| Compound | Space group | System | Functional | Result |
|---|---|---|---|---|
| Sc4PdCu2Ga(10-10) slab | R-3m, #166 | 6.6 Å film | GAM | calculated energy gap 0.0 eV |
| Ba2MgAg7 | P-4m2, #115 | neutral Mg_Ba defect, 30-atom cell, from the pure elements | DFT-r2SCAN | ΔEf 1.8 eV |